Q: What does r²SCAN+rVV10 give for the reaction Ru(EtCp)(dmpd) → C14H19Ru* + H* (by C-H scission; Ru(EtCp)(dmpd) = (2,4-dimethylpentadienyl)(ethylcyclopentadienyl)ruthenium) at a full inhibitor layer of trimethoxy(propyl)silane (bound by Si(nPr)(OMe)3 → SiC6H15O3* + ½ H2; 1.9 per nm²) on clean Ru(0001) (cell footprint 1.57 nm²) (remark: an unconfirmed saddle)?
A: The reacting C-H distance at the transition state is 1.84 Å, the reacting H-Ru distance at the transition state is 1.82 Å and the reacting C-Ru distance at the transition state is 2.82 Å.